DFT results

Formula; Symmetry; Case; Theory; First-step mass gain due to Al uptake [%]
MgZr3N; Pm-3m, #221; species: Al, start: crystal; r2SCAN meta-GGA; 8.6